Simulation summary

rev-vdW-DF2 predicts that the reaction Al(N(CH3)2)(Cp)* → Al(Cp)* + N(CH3)2* on Al/Ni-terminated NiAl(110) has an aluminum-nitrogen distance in the activated complex (bond being broken) of 2.98 angstrom, an absolute value of the transition-state imaginary frequency, frozen slab of 100 cm-1, a net Bader charge of the adsorbate at the transition state of 0.04 e and a ZPE correction to the forward barrier of -0.02 eV.

HSE06 on r2SCAN geometries predicts that an O atom (bonded to 3 In and 1 Zn; to 4 In without the defect; 3.00 Å from the defect) at an O vacancy (charge +2; the missing O was bonded to 2 In and 2 Zn; nearest metals In at 2.0 Å, Zn at 2.5 Å, In at 2.6 Å, Zn at 3.1 Å and Zn at 3.3 Å) in low-density a-InGaZnO4 (ρ = 5.53 g/cm³) (remark: such values missed their lab check; a learned potential made the glass; includes a lasting rearrangement of the glass) has a NQCC C_Q for ¹⁷O of 3.81 MHz.

RPBE predicts that the Σ57 (227)[1-10] symmetric tilt grain boundary in fcc Rh (remark: the same calculation in r2SCAN missed its lab check) has a GBE (grain boundary energy) of 1.050 J/m^2.

ωB97X-D3(BJ) predicts that the insertion WF6(g) + SiF2(g) → W(SiF3)F5(g) has a W···F distance for the cleaved bond in the product of 3.46 angstrom, a Mayer bond order of the broken W-F bond in the product of 0.02, a r_W–Si (new bond, product geometry) of 2.56 angstrom, a product Mayer bond order for the newly created W–Si bond of 0.90, a r_Si–F (new bond, product geometry) of 1.58 angstrom and a product Mayer bond order for the newly created Si–F bond of 1.19.

r2SCAN+rVV10//rev-vdW-DF2 gives cleavage of chlorine from surface-bound SiBrCl, with SiBr and Cl both staying adsorbed, on Mo3Si(110) terminated by silicon (remark: the same calculation in rev-vdW-DF2 missed its lab check) an activation energy from the adsorbed reactant of 0.54 eV.

r2SCAN+rVV10 gives the noncentrosymmetric orthorhombic Pca2₁ polymorph of HfO2 (epitaxial constraint: polar phase (111), biaxial strain -1%, orientation chosen by lowest energy for this phase) a mean atomic charge of Hf from Bader analysis of 2.73 e and a mean atomic charge of O from Bader analysis of -1.36 e.

r2SCAN-D4//ωB97X-D3(BJ) predicts that the gas-phase reaction Si(CH3)3(OCH3) + Si(NH2)(OSiH3)3 → Si(CH3)3(NH2) + Si(OCH3)(OSiH3)3 (second reactant: a molecular model of an amino group on oxide; surface modeled: silicon oxynitride) (remark: not checked against measurements) has a H(TS) − H(separated reactants) at 298 K on the singlet (S = 0) surface of 76.6 kJ/mol.

B2GP-PLYP-D3(BJ)//ωB97X-D3(BJ) gives gaseous Mo(NH2)3 (name: triamidomolybdenum) (remark: not checked against measurements; spin-contaminated) an AEA of 0.15 eV and an E(neutral) − E(anion) at the anion's equilibrium geometry of 0.12 eV.

r2SCAN+rVV10 gives SiMe3(NMe2) adsorbed on Ge(100)-(2×1), with one H on each dimer atom (molecular adsorbate, areal density 0.78 nm⁻²) a closest-contact distance between adsorbate N and surface H atoms not bonded to each other of 2.23 angstrom.

DFT-PBEsol predicts that hexagonal wurtzite Zn0.67Mg0.33O with 2.08% anion-site S doping (fully relaxed, single Zn32Mg16O47S SQS) (remark: not checked against measurements) has a k_t² of 11.4 %.

optB88-vdW//rev-vdW-DF2 predicts that α-quartz SiO2 (remark: not checked against measurements) has an enthalpy of formation at 298 K from solid Si and O2 gas at 1 bar (harmonic approximation) of -2.930 eV/atom.

ωB97X-D3(BJ) gives gaseous SbI3⁻ (doublet, anion of: antimony triiodide) a smallest antimony–iodine internuclear separation (central atom to ligand) of 2.690 angstrom, a max. central atom-ligand distance d(Sb-I) of 2.920 angstrom, a smallest I–Sb–I valence angle of 92 degrees and a maximum I-Sb-I angle of 171 degrees.